First-principles data

With hybrid DFT (HSE06), we obtain for migration of the Hf_In–Va_In pair in bixbyite In2O3 (q = -2) (remark: r2SCAN's value in the smaller cell, where this and the later corrections are taken, differs from the larger cell's by 0.22 eV; this method missed its lab check) a ΔEm for three-dimensional migration of 3.09 eV. With hybrid DFT (HSE06), we obtain for Ti3O5(OH)2 [C2/m] a calculated monolayer energy gap of 4.73 eV.